{"compound": "a single Cu adatom on Si(111), with one CH3 on each top Si atom", "system": "unreacted with the surface", "method": "r2SCAN+rVV10", "remark": "this method missed its lab check; an atom lies within the surface", "energy released on adsorbing a free atom from vacuum (positive if exothermic) [eV]": 2.26}
{"compound": "single Mo atom adsorbed on Ta(110)", "system": "not reacted with the substrate", "method": "RPBE", "remark": "the same calculation in r2SCAN+rVV10 missed its lab check", "energy released on adsorbing a free atom from vacuum (positive if exothermic) [eV]": 4.70}
{"compound": "lone Mn adatom on pristine Ge(100) (asymmetric dimers, p(2×2) periodicity)", "system": "incl. any reaction with the surface", "method": "r2SCAN+rVV10", "remark": "this method missed its lab check; an atom lies within the surface; it reacts with the surface, and a lower structure may well be missing", "energy released on adsorbing a free atom from vacuum (positive if exothermic) [eV]": 2.76}
{"compound": "single W adatom on hydroxylated α-Al2O3(0001), with 15.3 bridging OH per nm²", "system": "not reacted with the substrate", "method": "HSE06+D3(BJ)//r2SCAN+rVV10", "remark": "the same calculation in r2SCAN+rVV10 missed its lab check", "energy released on adsorbing a free atom from vacuum (positive if exothermic) [eV]": 1.10}
{"compound": "one adsorbed Co atom on the bare (110) surface of NiAl", "system": "not reacted with the substrate", "method": "r2SCAN+rVV10", "remark": "this method missed its lab check", "energy released on adsorbing a free atom from vacuum (positive if exothermic) [eV]": 3.65}
{"compound": "single Cu atom adsorbed on monolayer WS2", "system": "not reacted with the substrate", "method": "rev-vdW-DF2", "remark": "the same calculation in r2SCAN+rVV10 missed its lab check", "energy released on adsorbing a free atom from vacuum (positive if exothermic) [eV]": 1.12}
{"compound": "single Au atom adsorbed on monolayer MoS2", "system": "not reacted with the substrate", "method": "GGA-PBEsol", "remark": "the same calculation in r2SCAN+rVV10 missed its lab check", "energy released on adsorbing a free atom from vacuum (positive if exothermic) [eV]": 0.99}
{"compound": "one In adatom on H-terminated Ru(0001) with H in every fcc hollow", "system": "not reacted with the substrate", "method": "GGA-PBEsol", "remark": "the same calculation in r2SCAN+rVV10 missed its lab check", "energy released on adsorbing a free atom from vacuum (positive if exothermic) [eV]": 2.56}
{"compound": "a single Ir adatom on Si0.5Ge0.5(100)-(2×1), with one H on each dimer atom", "system": "including any reaction with the surface", "method": "r2SCAN+rVV10", "remark": "this method missed its lab check; it reacts with the surface, and a lower structure may well be missing", "energy released on adsorbing a free atom from vacuum (positive if exothermic) [eV]": 5.58}
{"compound": "isolated Ag adatom on clean m-HfO2(-111)", "system": "not reacted with the substrate", "method": "r2SCAN+rVV10", "remark": "this method missed its lab check", "energy released on adsorbing a free atom from vacuum (positive if exothermic) [eV]": 0.98}
{"compound": "single Ti adatom on α-cristobalite SiO2(101) with 4.9 single silanols per nm²", "system": "not reacted with the substrate", "method": "HSE06+D3(BJ)//r2SCAN+rVV10", "remark": "the same calculation in r2SCAN+rVV10 missed its lab check", "energy released on adsorbing a free atom from vacuum (positive if exothermic) [eV]": 1.00}
{"compound": "individual Ta adatom on a bare (100)-oriented cubic TaN substrate with structural distortion", "system": "not reacted with the substrate", "method": "RPBE", "remark": "the same calculation in r2SCAN+rVV10 missed its lab check; rests on an intact structure that is metastable against reacting with the surface; a soft, vacancy-free slab, unlike the real crystal", "energy released on adsorbing a free atom from vacuum (positive if exothermic) [eV]": 4.32}
{"compound": "single Mg atom adsorbed on W(110)", "system": "not reacted with the substrate", "method": "RPBE", "remark": "the same calculation in r2SCAN+rVV10 missed its lab check", "energy released on adsorbing a free atom from vacuum (positive if exothermic) [eV]": 1.76}
{"compound": "one adsorbed Cu atom on the bare (100) surface of TiN", "system": "not reacted with the substrate", "method": "RPBE", "remark": "the same calculation in r2SCAN+rVV10 missed its lab check", "energy released on adsorbing a free atom from vacuum (positive if exothermic) [eV]": 1.30}
{"compound": "individual Mn adatom on monolayer graphene", "system": "not reacted with the substrate", "method": "rev-vdW-DF2", "remark": "the same calculation in r2SCAN+rVV10 missed its lab check", "energy released on adsorbing a free atom from vacuum (positive if exothermic) [eV]": 0.20}
{"compound": "a single Ru adatom on 4H-SiC(0001), with one H on each top Si atom", "system": "including any reaction with the surface", "method": "GGA-PBEsol", "remark": "the same calculation in r2SCAN+rVV10 missed its lab check; it reacts with the surface, and a lower structure may well be missing", "energy released on adsorbing a free atom from vacuum (positive if exothermic) [eV]": 4.18}